{"compound": "asymmetric 37° grain boundary (-3 1 5)/(7 -3 -8) in L10 TiAl", "method": "r²SCAN", "remark": "without spin, though a magnetic state lies lower", "V_exc per unit area [angstrom]": 0.26, "minimum Al-Al distance [angstrom]": 2.51, "shortest Al–Ti interatomic distance [angstrom]": 2.54, "minimum Ti-Ti distance [angstrom]": 2.64}